{"formula": "amorphous MoO3 with 4.1 OH per nm² (a model of molybdenum's native oxide) versus amorphous SiO2 with 4.1 OH per nm²", "case": "initial uptake of dicarbonyl(methylcyclopentadienyl)(nitrosyl)molybdenum with no inhibitor, precursor at 10 Pa", "xc": "transition-state theory on optB88-vdW//r²SCAN+rVV10 (no better than guessing on published processes)", "remark": "r2SCAN+rVV10 missed its lab check on sticking probabilities; first steps on ideal surfaces, not a film's selectivity; one patch of a glass that a learned potential made; the slab has a lower form; this approach missed its lab check on selectivity; uptake on oxidised Mo is rough", "log10 of the uptake rate ratio, surface-oxidized Mo versus SiO2, 250 °C": 8.0, "log10 of the uptake rate ratio, surface-oxidized Mo versus SiO2, 350 °C": 7.1}